Simulation summary

- In8PAs6Sb (Cm, no. 8): MS0 calculated gap between the highest occupied and lowest unoccupied levels 0.000 eV
- MgSiO3 post-perovskite (Cmcm, no. 63), substitutional antimony on the magnesium site, 1 out of 12: LMBJ calculated gap between the highest occupied and lowest unoccupied levels 2.510 eV
- ordered AlAs0.625Sb0.375 (P1, no. 1), substitutional tin on the antimony site (site 3 of 3), 1 out of 6: mBJ calculated gap between the highest occupied and lowest unoccupied levels 0.000 eV
- Li2MnBr5 (Cm, no. 8): RS-DDH calculated gap between the highest occupied and lowest unoccupied levels 2.281 eV, highest spin magnetic moment among all atomic sites 3.996 μ_B
- InSbSe2 (R-3m, no. 166): r2SCAN+D4+SOC calculated gap between the highest occupied and lowest unoccupied levels 0.057 eV
- Cd2HgSeTe2 (P3m1, no. 156): r2SCAN+SOC calculated gap between the highest occupied and lowest unoccupied levels 0.000 eV
- Li2TlGaSe4 (I-4), neutral Ga vacancy, 64-atom cell: r2SCAN+D4 calculated gap between the highest occupied and lowest unoccupied levels 0.462 eV
- In3NP2 (Cm, no. 8): r²SCAN calculated gap between the highest occupied and lowest unoccupied levels 0.000 eV